compound	space group	case	theory	result
CaRuZn	C2/m	Sr substituting for Ca, 1 in 12	r2SCAN+SOC	DOS within ~0.4 eV of E_F 0.581 states/eV per atom
BaYF5	P4/mmm	Ti substituting for Y, 1 in 4	HSE06	calculated E_LUMO − E_HOMO 3.181 eV; net spin magnetic moment per cell 1 Bohr magnetons; highest spin moment of any atom 0.921 Bohr magnetons